Calculations on FeNi2Pt3 in Pmmm ((001)-plane biaxial strain: +1.5%, cell clamped out of plane) with PET-OMat-S (machine-learned potential) yield an E_strain of 8.686 meV atom⁻¹ and a mean in-plane normal stress in the tension-positive convention of 6.590 GPa.
With DFT (LDA), we obtain for Al3Cd3Y2 in P-6m2 (remark: doubtful: it includes the strain energy of another functional's geometry) a heat of formation of 0.0 eV atom⁻¹.